Formula & Symmetry & System & Method & Remark & Result & experiment \\
\hline
Rb4TlF5 & I4 & neutral Tl vacancy, 40-atom cell & HSE06 & - & theoretical largest energy gap near the Fermi level 3.282 eV; theoretical E_LUMO − E_HOMO 1.488 eV; cell spin magnetic moment 1 μ_B; maximum local spin moment 0.308 μ_B & - \\
V2MoAu & P4/mmm & neutral V vacancy, 32-atom cell, from the pure elements & mBEEF & doubtful: it includes the strain energy of another functional's geometry & E_f 2.15 eV & - \\
tetragonal PdO & P42/mmc & neutral F interstitial, 32-atom cell, O-rich & r2SCAN+D3(BJ)-ATM & - & E_f -0.03 eV & - \\
cinnabar-type HgSe & P3221 & - & GW (G0W0@r2SCAN) & - & theoretical largest energy gap near the Fermi level 1.583 eV; theoretical E_LUMO − E_HOMO 1.583 eV & HgSe (F-43m): band gap 0.0 eV (zero-gap material) \\
Ga₄AlN₂As₃(112̄0) slab & R3m, no. 160 & 7.3 Å thick film & HISS & doubtful: it includes the strain energy of another functional's geometry & specific surface energy 0.10 J/m² & - \\
YScAs2O8 & I-4m2 & neutral Y-on-Sc antisite, 48-atom cell, from the pure elements & r2SCAN+D3(BJ) & - & E_f -1.03 eV & - \\
Ta₄Mo₅(1 1 0) slab & I4/mmm, no. 139 & 20.3 Å thick film & EAM (force field) & - & specific surface energy 2.20 J/m² & - \\
rutile (TiO₂) & - & La-on-Ti substitution (LaTi), 25% La substitution & PBEsol & - & cell spin magnetic moment 1 μ_B; maximum local spin moment 0.520 μ_B & - \\
MgAu₆Ge & P4/mmm, no. 123 & As-on-Ge substitution (AsGe), substituted fraction x = 1/4 & r2SCAN & - & DOS within ~0.4 eV of E_F 0.317 states/eV per atom & - \\
A15 Zr₃Au & - & Pd-on-Au substitution (PdAu), substituted fraction x = 1/8 & PBEsol & - & DOS within ~0.4 eV of E_F 1.054 states/eV per atom & - \\
HfZrSSe₃ & Cm, no. 8 & - & LDA & doubtful & effective mass of electrons 0.50 mₑ & - \\
cubic InN & - & - & MACE-MPA-0 (machine-learned potential) & - & E_form 0.05 eV/atom & InN (P63mc): formation enthalpy -4.1 kcal/mol (298.15 K) \\
Y2Au2Bi & P4/mbm & - & r2SCAN+rVV10 & - & E_form -0.90 eV/atom & - \\
Zr₄NbZn₅ & P4/mmm, no. 123 & neutral vacant Zn site (VZn) (site 3 of 3), 40-atom supercell, referenced to the pure elements & vdW-DF2 & doubtful: it includes the strain energy of another functional's geometry & E_f 1.07 eV & - \\
HfTi₂Ge₂ & P4/mbm, no. 127 & neutral vacant Hf site (VHf), 30-atom supercell & HSE06 & - & DOS within ~0.4 eV of E_F 0.522 states/eV per atom & - \\
Hf2TiNbSi8 & C222 & neutral Nb-on-Hf antisite, 36-atom cell, from the pure elements & HSE06 & doubtful: it includes the strain energy of another functional's geometry & E_f -0.32 eV & - \\